Computed values

crystal, system, theory, remark, ¹¹⁵In quadrupolar coupling constant C_Q [MHz], quadrupole asymmetry parameter η
amorphous oxide of In and Zn in the atomic ratio 2:1, "In atom (with a share of the trapped electrons; neighbours O at 2.20, 2.21, 2.27, 2.30 and 2.32 Å; nearest metal Zn at 2.91 Å; 2.67 Å from the defect) at interstitial H (charge -1; as a hydroxyl; nearest metals Zn at 2.3 Å, Zn at 2.5 Å, In at 2.7 Å, In at 2.9 Å and In at 2.9 Å)", DFT-r2SCAN, "such values missed their lab check, which had only other elements; a learned potential made the glass; it may ionize in a larger cell; metals trap two of the electrons, and in HSE06 such forms are almost never as stable as charge +1; includes a lasting rearrangement of the glass", 142, 0.58